DFT results

Within rev-vdW-DF2, the band of the Ga-O stretch of OH bonded to Ga (one mode per cell) at the reacting site before the step O-H* + SiH3(NiPr2) → O-SiH3* + HNiPr2 on a-InGaZnO4 with 6.9 surface OH sites per nm² (1.2 nm² cell) (remark: such values missed their lab check in r2SCAN+rVV10; one small patch, and a learned potential made the glass) is found to have a ν̃_harm of 641 cm⁻¹. Within transition-state theory on HSE06-D3(BJ)//r²SCAN+rVV10, the reaction O-SiH2I* + OH → O-SiHI* + H2O (hydrogen abstraction by a radical; following O-H* + SiH2I2 → O-SiH2I* + HI; the grafted Si is bonded to one O of the surface) on α-cristobalite SiO2(101) surface with 4.9 single silanol groups/nm² (1.63 nm² cell) (remark: not checked against measurements; a lower path may exist; depends by tenths of an eV on whether the radical is hydrogen-bonded; depends on whether the radical takes a hydrogen bond; the saddle may be that of another motion) is found to have a common logarithm of the rate coefficient in s⁻¹ for reaction from the adsorbed state at T = 400 °C of 12.1. Within transition-state theory on r²SCAN+rVV10, a single Pd atom adsorbed at a close-packed step of Ag(100) (remark: this method missed its lab check on barriers) is found to have a rate constant k(25 °C) per path for terrace hops of 0.028 s⁻¹, a rate constant k(100 °C) per path for terrace hops of 18 s⁻¹, a rate constant k(250 °C) per path for terrace hops of 30000 s⁻¹ and a rate constant k(400 °C) per path for terrace hops of 1.8e+06 s⁻¹. Within r²SCAN+rVV10, the etch step *ZnF + HF(g) → *ZnF-F + H (on 1 O), where F is shared with Zn (HF splitting its H-F bond; once the site has reacted with 1 HF) on adsorbate-free wurtzite-type ZnO(10-10) (1.34 nm² cell) is found to have a ΔE_ZPE, adsorbed reactant to TS of -0.05 eV, a ZPE correction to E_TS (referenced to the separated reactants) of 0.00 eV, a zero-point energy correction to the adsorption energy prior to reaction of 0.06 eV and a ZPE(product) − ZPE(separated reactants) of 0.10 eV. the Si–N scission of a water-solvated silicon nitride cluster (Si(NHSiH3)(NH2)2-NHSiH3) by H3PO4 in combination with the H3O⁺ cation (3 further explicit waters, etchant at 1 mol/L, its parts already together, associative path) was studied in r²SCAN-D4/SMD//B3LYP-D4 (remark: this method missed its lab check; probably overstates the barrier, as another protonated group would leave first; ωB97M-V's Si-N barriers are far below those from measured etch rates), where its ΔG‡(25 °C, largest rise from reactants or any earlier minimum) equals 41.6 kJ mol⁻¹ and its log10(k_Eyring/s⁻¹) per bond at 25 °C with 1 mol/L pre-associated etchant equals 5.5. Within RPBE-D3(0) on r²SCAN+rVV10 geometries, one H atom on suspended monolayer hexagonal BN with a 21.8° tilt boundary composed of pentagon and heptagon rings that has B–B bonds (the relaxed defect's two sides differ, and one is called the upper) (remark: barely checked against measurements) is found to have a binding energy at the most stable site (relative to the free atom, positive if bound) of 1.45 eV, a formation energy at the deepest site with ½ H2 as reference of 0.83 eV and an energy of the deepest site relative to adsorption on the pristine sheet of -1.40 eV. Within RPBE on r²SCAN geometries, vacancy-mediated osmium diffusion in NbC (Fm-3m) (on C's site, paired with a vacancy of C) (remark: not checked against measurements; the ideal crystal is unstable in this method) is found to have a solute–vacancy binding energy (positive = attractive) of 0.03 eV. Within optB88-vdW//rev-vdW-DF2, the surface dissociation step Al(CH3)3F* + * → Al(CH3)3* + F* on Al/Ru-terminated RuAl(110) (remark: this method puts whole depositions too far uphill; a bond is so stretched that an adsorbate may be little more than its pieces) is found to have a ΔE of reaction with adsorbates at infinite separation of -0.12 eV. Carbon replacing oxygen next to interstitial copper (C_O–Cu_i) in alpha-Al2O3 (in its lowest form at each charge) was studied in DD-r²SCAN (remark: not checked against measurements), where its defect relaxation volume for q = 0 equals 15.5 Å^3. Within rev-vdW-DF2, SiH3CH3* dissociation into SiH2CH3* and H* on Si-terminated NbSi2(10-12) with 16.3 preadsorbed F atoms per nm² (1.53 nm² cell) (remark: this method missed its lab check on clean surfaces' barriers; the layer has a lower arrangement that the search missed; the surface itself rearranges; the layer rearranges into a higher form than its reference, and a lower one may exist; may include a further rebuilding of the surface) is found to have an E_TS relative to the gas-phase reactant of 1.24 eV. The band of the Ge-S stretch of S bonded to Ge and Mo (one mode per cell) at the reacting site after the step S-H* + MoO2Cl2 → S-MoO2Cl* + HCl on SH/H-terminated Ge(100)-(2×1) (one of each per dimer, all SH on the same side of the dimer row) (1.3 nm² cell) was studied in r²SCAN+rVV10 (remark: not checked against measurements; the product may have lower forms), where its I_IR per cell (E ⊥ surface) equals 3.6 km/mol. Within r²SCAN on r²SCAN+rVV10 geometries, a Pca2_1 Hf0.5Zr0.5O2 (001) slab in vacuum (6 cation layers) (polar axis c, Hf and Zr in alternate planes, 1×2 cell, with 2 × (OH⁻ added on the positive face and H⁺ added on the negative face), doped with 1 N for O and 1 F for O per 53 Å² cell, dopants in the outermost cation layer at the polarization's negative face) (remark: the same calculation in r2SCAN+rVV10 missed its lab check) is found to have an energy change on dopant segregation from the middle of the slab (negative if energetically preferred) of -1.641 eV per N. Within BEEF-vdW on rev-vdW-DF2 geometries, an ordered monolayer of the thiol C6H5F9S (R-SH → RS* + H*, R = 1H,1H,2H,2H-perfluorohexyl, H* on a surface anion) on bare rutile TiO2(110) (remark: not checked against measurements; sensitive to the slab's thickness; a small difference, which magnifies errors; at one density or more, protons moved, so the layer isn't quite the equation's product) is found to have a ΔE per added molecule (2.61 → 3.49 molecules/nm², ΔE < 0 favorable) of -1.2 eV. Iodine replacing arsenic (I_As) in CuAu-ordered Ga0.5Al0.5As (an ordered alloy) was studied in HSE06, where its (0/2+) thermodynamic transition level above the valence band edge equals 1.46 eV and its (0/2+) thermodynamic transition level below the conduction band edge equals 0.39 eV. Within r2SCAN, an O atom (bonded to 3 In and 1 Zn at 2.04 to 2.50 Å) in amorphous indium gallium zinc oxide with an atomic ratio of In:Ga:Zn = 5:1:3 (defect-free, quenched sample 5) (remark: such values missed their lab check; a learned potential made the glass) is found to have an electric quadrupole coupling constant C_Q of the O-17 nucleus of 3.67 MHz and a quadrupolar asymmetry of 0.83. Within PBEsol ΔSCF on r²SCAN geometries, germanium replacing lanthanum next to interstitial hydrogen (Ge_La–H_i) in hexagonal La2O3 (P-3m1) (charge +2, atom: Ge with 4 O at 1.77 to 1.80 Å, part of the defect) (remark: such values missed their lab check) is found to have a Ge 2p XPS chemical shift vs. Ge on the La site (q = +1) of 0.10 eV.